First-principles data

Q: What does r²SCAN+rVV10 give for the reaction SiH4(g) + NH2* → NH(SiH3)* + H2(g) (exchange with a surface group; the two bonds swap partners) at a surface Al atom on otherwise bare AlN(10-10) (H* on an N next to the site, 1.23 nm² cell) (remark: other bonds change too)?
A: The TS distance between the Si and N atoms that become bonded is 1.79 angstrom, the d(H–H) at the TS (bond formed) is 1.12 angstrom, the TS bond length of the Si–H bond that is cleaved is 1.92 angstrom, the TS bond length of the N–H bond that is cleaved is 1.24 angstrom and the lower bound on ν_imag at the transition state is 1487 cm^-1.